Computed values

crystal; space group; case; method; energy relative to the Cm order with 71% unlike pairs [meV/atom]
AgZnAlSe3; Cm; Cm-ordered, unlike-pair fraction 57%; HSE06; 11.84
CuGeSiP3; Cc; -; PBEsol; -5.192